compound & case & method & remark & spin multiplicity of the lowest electronic state \\
\hline
gaseous MoOCl(OMe) & name: chloro(methoxo)oxomolybdenum & ωB97M-V//ωB97X-D3(BJ) & - & 3 \\
gaseous Cu(OMe)⁺ & cation of: methoxocopper & ωB97M-V//ωB97X-D3(BJ) & - & 2 \\
gaseous WOI2⁺ & cation of: diiodooxotungsten & ωB97M-V//ωB97X-D3(BJ) & - & 2 \\
gaseous V(NMe2) & name: (dimethylamido)vanadium & ωB97M-V//ωB97X-D3(BJ) & - & 5 \\
gaseous TiCp⁺ & cation of: (cyclopentadienyl)titanium & ωB97M-V//ωB97X-D3(BJ) & - & 3 \\
gaseous RhCp2⁺ & cation of: bis(cyclopentadienyl)rhodium & ωB97M-V//ωB97X-D3(BJ) & - & 1 \\
gaseous NiOBr⁺ & rearranged, cation of: bromooxonickel & ωB97M-V//ωB97X-D3(BJ) & - & 3 \\
gaseous SiMe2(NEt2)⁺ & cation of: (diethylamido)dimethylsilicon & ωB97M-V//ωB97X-D3(BJ) & - & 1 \\
gaseous Zr(MeCp)⁺ & cation of: (methylcyclopentadienyl)zirconium & ωB97M-V//ωB97X-D3(BJ) & - & 3 \\
gaseous VI2⁻ & anion of: vanadium diiodide & ωB97M-V//ωB97X-D3(BJ) & - & 5 \\
gaseous Cu(nacnac)(NH3)⁺ & cation of: ammine(N,N'-dimethyl-2,4-pentanediiminato)copper & ωB97M-V//ωB97X-D3(BJ) & - & 2 \\
gaseous IrCp(N2)⁻ & anion of: (cyclopentadienyl)(dinitrogen)iridium & ωB97M-V//ωB97X-D3(BJ) & - & 2 \\
gaseous AlCl(OEt)⁻ & anion of: chloro(ethoxo)aluminium & ωB97M-V//ωB97X-D3(BJ) & - & 1 \\
gaseous WO2 & name: tungsten dioxide & ωB97M-V//ωB97X-D3(BJ) & spin-contaminated & 1 \\
gaseous HfCl2(OiPr)⁻ & anion of: dichloro(isopropoxo)hafnium & ωB97M-V//ωB97X-D3(BJ) & - & 1 \\
gaseous RuH3 & name: ruthenium trihydride & ωB97M-V//ωB97X-D3(BJ) & - & 2 \\